Computed values

At the PBEsol level, Mg$_4$Ge$_2$SnSiN$_8$ [P1, #1] shows an energy of mixing ΔE$_{mix}$ (reference states: Mg$_2$GeSiN$_4$ and Mg$_2$GeSnN$_4$, both in space group Pc) of -0.566 meV/atom.